Calculated properties

With r2SCAN+rVV10 with PBEsol's Born charges and ε∞, we obtain for rs-MgO (16-f.u. supercell, 4 Mg replaced with Be) (one quasi-random cell, (001) film at +1% biaxial strain, space group P1, pseudocubic axes a ≤ b, single domain at 0 K and fixed strain) (remark: this method missed its lab check; r2SCAN+rVV10 misses the rise in permittivity seen in real (Be,Mg)O films) an orientationally averaged static dielectric constant of 9.79, an out-of-plane static dielectric constant of 9.25, a static dielectric constant along a of 9.84, a b-axis static dielectric constant of 10.2 and a total (ionic + electronic) dielectric constant in the c direction of 9.28.